Calculated properties

crystal & system & functional & remark & ΔH_298 with respect to the isolated reactants [kJ/mol] \\
\hline
reactant-side complex (gas-phase ligand exchange, PtF6 + SiH2Cl2 → PtHF5 + SiHCl2F) & triplet & PW6B95-D3(BJ)//ωB97X-D3(BJ) & not checked against measurements; strong spin-orbit coupling is left out & -15.9 \\